monoclinic Ca2MgTl4Al2 (C2/m, no. 12) / WC (remark: doubtful: the cell and its end members may not have kept one structure) / excess enthalpy over a mechanical mixture of C2/m Ca3Tl4Al2 and C2/m Mg3Tl4Al2 -11.45 meV per atom
Ca2CoNaN (P4/mmm) / r2SCAN-L / density of states within about 0.4 eV of the Fermi energy 0.530 states/eV per atom
triclinic La3Y6In9Bi2Te16 (P1, no. 1), middle pair / r2SCAN (remark: doubtful) / defect–defect interaction energy (negative if attractive) 0.087 eV
CrAl2 (I41/amd) / HSE06 / net magnetic moment μ 1.11 μB/atom